Simulation summary

## cubic TiBe [Pm-3m, No. 221]
r²SCAN+rVV10 results
density: 3.78 g/cm³
energy above competing phases: 26 meV/atom
cohesive energy: 4.56 eV/atom
states at Fermi level: 0.24 per eV per atom

## orthorhombic Ba2MgSb2 [Pnma, No. 62]
r²SCAN+rVV10 results
density: 4.70 g/cm³
energy above competing phases: 15 meV/atom
cohesive energy: 3.52 eV/atom

## CaNdNi2 [P3m1]
DFT-r2SCAN results
density: 5.05 g/cm³
energy above competing phases: 4 meV/atom
states at Fermi level: 0.50 per eV per atom

## layered antiperovskite Na4OI2
r²SCAN+rVV10 results
density: 3.58 g/cm³
energy above competing phases: -6 meV/atom
cohesive energy: 2.93 eV/atom

## monoclinic niobium diantimonide [C2/m, No. 12]
DFT-r2SCAN results
density: 8.13 g/cm³
energy above competing phases: -99 meV/atom
cohesive energy: 4.16 eV/atom
states at Fermi level: 0.12 per eV per atom
experimental value: density 8.22 g/cm³ (monoclinic)

## orthorhombic Ba2ScAlPo5 [Cmc21, No. 36]
DFT-r2SCAN results
density: 6.81 g/cm³
energy above competing phases: 11 meV/atom
cohesive energy: 3.76 eV/atom

## rhombohedral Na2BiTaO6 [R3, No. 146]
r²SCAN+rVV10 results
density: 7.20 g/cm³
energy above competing phases: 37 meV/atom
cohesive energy: 5.12 eV/atom

## tetragonal PtZnSi [P4/nmm, No. 129]
DFT-r2SCAN results
density: 9.71 g/cm³
energy above competing phases: 31 meV/atom
cohesive energy: 4.43 eV/atom
states at Fermi level: 0.34 per eV per atom

## monoclinic TlNbO4 [P2/c, No. 13]
DFT-r2SCAN results
density: 7.79 g/cm³
energy above competing phases: -28 meV/atom
cohesive energy: 5.35 eV/atom

## tetragonal KIn3S4 [I422, No. 97]
r²SCAN+rVV10 results
density: 4.29 g/cm³
energy above competing phases: 76 meV/atom
cohesive energy: 3.50 eV/atom

## rhombohedral BeZr6Cl12 [R-3, No. 148]
r²SCAN+rVV10 results
density: 3.70 g/cm³
energy above competing phases: -14 meV/atom
cohesive energy: 4.88 eV/atom

## vacancy-ordered double perovskite cesium hexaiodotellurate(IV)
r²SCAN+rVV10 results
density: 4.81 g/cm³
energy above competing phases: -81 meV/atom
cohesive energy: 2.37 eV/atom
experimental value: density 4.7 g/cm³ (cubic)